Computed values

| compound | symmetry | case | method | remark | result |
|---|---|---|---|---|---|
| monoclinic Mo₃Al₈ | C2/m | N interstitial defect complexed with an Al vacancy (Nᵢ–V_Al), V_Al(4i) whose nearest neighbor is Mo at 2.55 Å, β = 101° | RPBE | not checked against measurements | E_f − E_f,min for N sites, Al-rich limit bounded by zero native defect formation energy 1.57 eV; E_f − E_f,min for N sites, Mo-rich limit bounded by zero native defect formation energy 0.44 eV; formation energy relative to the most stable N site, at the midpoint of the chemical potential range 0.89 eV |
| AuAl | P21/m | interstitial N, cell with β = 92° | GGA-PBEsol | not checked against measurements; a lower pair with a displaced host atom isn't counted | E_f − E_f,min for N sites, Au-rich limit bounded by zero native defect formation energy 0.62 eV; E_f − E_f,min for N sites, Al-rich limit bounded by zero native defect formation energy 1.58 eV; formation energy relative to the most stable N site, at the midpoint of the chemical potential range 1.10 eV |
| cubic ruthenium monoaluminide | Pm3̄m | rearranged defect that began as N on Al's site | r²SCAN | not checked against measurements; a host atom left its site as it relaxed | E_f − E_f,min for N sites, Ru-rich limit bounded by zero native defect formation energy 1.72 eV; E_f − E_f,min for N sites, Al-rich limit bounded by zero native defect formation energy 2.66 eV; formation energy relative to the most stable N site, at the midpoint of the chemical potential range 2.19 eV |
| monoclinic AlCu | C2/m | N interstitial defect complexed with an Al vacancy (Nᵢ–V_Al), V_Al(4i) whose nearest neighbor is Cu at 2.43 Å, β = 125° | RPBE | not checked against measurements; a lower pair with a displaced host atom isn't counted; probably only metastable against splitting into two defects | E_f − E_f,min for N sites, Cu-rich limit bounded by zero native defect formation energy 0.72 eV; E_f − E_f,min for N sites, Al-rich limit bounded by zero native defect formation energy 1.52 eV; formation energy relative to the most stable N site, at the midpoint of the chemical potential range 1.12 eV |